According to DFT-r2SCAN, trigonal Be₂YbN₂ in P3̄m1 has a calculated density of 8.02 g cm⁻³, a cohesive energy of 5.04 eV/atom and a DOS at the Fermi level of 0.37 per eV per atom.

At the DFT-r2SCAN level, Fe2AlSi in Fm-3m shows a calculated density of 6.48 g cm⁻³, a signed distance to the hull of all other phases (positive above) of 33 meV atom⁻¹, a cohesive energy of 4.64 eV/atom and a DOS at the Fermi level of 0.63 per eV per atom.

At the r2SCAN+rVV10 level, monoclinic Cd₂Sb₃Br in C2/c shows a calculated density of 5.78 g cm⁻³, a signed distance to the hull of all other phases (positive above) of 20 meV atom⁻¹ and a cohesive energy of 2.37 eV/atom.

According to DFT-r2SCAN, SrCaN2 in C2/m has a calculated density of 3.25 g cm⁻³, a signed distance to the hull of all other phases (positive above) of -7 meV atom⁻¹ and a cohesive energy of 4.15 eV/atom.

At the r2SCAN+rVV10 level, monoclinic CrPSe₃ in P2₁/m shows a calculated density of 4.75 g cm⁻³, a signed distance to the hull of all other phases (positive above) of 26 meV atom⁻¹ and a cohesive energy of 3.53 eV/atom.

At the r2SCAN+rVV10 level, tetragonal ThK₂Cl₆ in I4/mmm shows a calculated density of 2.92 g cm⁻³, a signed distance to the hull of all other phases (positive above) of -1 meV atom⁻¹ and a cohesive energy of 4.26 eV/atom.

According to DFT-r2SCAN, TiNbCr4 in F-43m has a calculated density of 7.15 g cm⁻³, a signed distance to the hull of all other phases (positive above) of 92 meV atom⁻¹, a cohesive energy of 4.09 eV/atom and a DOS at the Fermi level of 0.55 per eV per atom.

According to DFT-r2SCAN, Na2AcCmTe4 in I-4m2 has a calculated density of 6.10 g cm⁻³, a signed distance to the hull of all other phases (positive above) of 31 meV atom⁻¹ and a cohesive energy of 3.88 eV/atom.

At the r2SCAN+rVV10 level, RaPtI6 in R-3 shows a calculated density of 5.97 g cm⁻³, a signed distance to the hull of all other phases (positive above) of 100 meV atom⁻¹ and a cohesive energy of 2.84 eV/atom.

According to DFT-r2SCAN, orthorhombic technetium tetrafluoride (TcF₄) in Cmce has a calculated density of 4.44 g cm⁻³, a signed distance to the hull of all other phases (positive above) of 57 meV atom⁻¹ and a cohesive energy of 4.27 eV/atom.

According to r2SCAN+rVV10, rhombohedral sodium beryllium fluoroborate (NaBe₂(BO₃)F₂) in R32 has a calculated density of 2.70 g cm⁻³, a signed distance to the hull of all other phases (positive above) of 18 meV atom⁻¹ and a cohesive energy of 5.84 eV/atom.

At the DFT-r2SCAN level, CsIr2SiAs in I4mm shows a calculated density of 8.48 g cm⁻³, a cohesive energy of 5.06 eV/atom and a DOS at the Fermi level of 0.22 per eV per atom.